First-principles data

## Al(CH3)2Cp adsorbed on Al/Sc-terminated Al3Sc(111)
optB88-vdW//rev-vdW-DF2 results
remark: the same calculation in rev-vdW-DF2 missed its lab check
formation energy (against Al(CH3)2Cp(g)): -1.41 eV
formation energy E$_f$ with respect to solid aluminum and gaseous CH$_4$ and H$_2$: 5.43 eV